Simulation summary

Li2IrSb (space group F-43m)
functional: r²SCAN+rVV10
net magnetic moment: 0.0 μB/atom

Cu4In2Sn (space group Cmcm)
functional: DFT (r2SCAN)
net magnetic moment: 0.0 μB/atom

Mg4HfN4 (space group P-3m1)
functional: DFT (r2SCAN)
net magnetic moment: 0.0 μB/atom

GaP2 (space group Cmc2_1)
functional: DFT (r2SCAN)
net magnetic moment: 0.0 μB/atom

ScTa2S6 (space group C2/m)
functional: r²SCAN+rVV10
net magnetic moment: 0.0 μB/atom

TiSnO3 (space group R3m)
functional: hybrid DFT (HSE06)
net magnetic moment: 0.0 μB/atom

Dy6ErS8 (space group Fm-3m)
functional: DFT (r2SCAN)
remark: 4f moments left out
net magnetic moment: 0.0 μB/atom

monoclinic wolframite-type CuWO4 (space group P2/c)
functional: r²SCAN+U
net magnetic moment: 0.0 μB/atom

MnSi6C5N2 (space group Pnnm)
functional: DFT (r2SCAN)
net magnetic moment: 0.0 μB/atom

Hg3SbO2F6 (space group R-3m)
functional: r²SCAN+rVV10
net magnetic moment: 0.0 μB/atom

KBaMgGaSe4 (space group I-4)
functional: DFT (r2SCAN)
net magnetic moment: 0.0 μB/atom

Be2VN3 (space group Cmc2_1)
functional: DFT (r2SCAN)
net magnetic moment: 0.0 μB/atom

CsBeBr3 (space group R3m)
functional: r²SCAN+rVV10
net magnetic moment: 0.0 μB/atom

LiMo2N3 (space group R-3m)
functional: DFT (PBEsol)
net magnetic moment: 0.0 μB/atom

LiCdGa (space group Pnma)
functional: DFT (r2SCAN)
net magnetic moment: 0.0 μB/atom

Na3Se4 (space group Pm)
functional: r²SCAN+rVV10
net magnetic moment: 0.0 μB/atom

VRuP (space group F-43m)
functional: DFT (r2SCAN)
net magnetic moment: 0.0 μB/atom

Sr2MgF6 (space group P-3m1)
functional: r²SCAN0
net magnetic moment: 0.0 μB/atom

Mg2IrTcO6 (space group P2_1/c)
functional: DFT (r2SCAN)
net magnetic moment: 0.0 μB/atom

NbRhGe (space group F-43m)
functional: r²SCAN+rVV10
net magnetic moment: 0.0 μB/atom

hollandite TiO2
functional: r²SCAN+U
net magnetic moment: 0.0 μB/atom

Cu3Mg2SbO6 (space group R-3c)
functional: r²SCAN+rVV10
net magnetic moment: 0.0 μB/atom

BaLa2Cu2ZnSb4 (space group I-42d)
functional: r²SCAN+rVV10
net magnetic moment: 0.0 μB/atom

Fe2CoGa (space group F-43m)
functional: DFT (r2SCAN)
net magnetic moment: 1.6 μB/atom
measured: Fe2CoGa (L2_1, Fm-3m): saturation moment per atom = 1.27 μB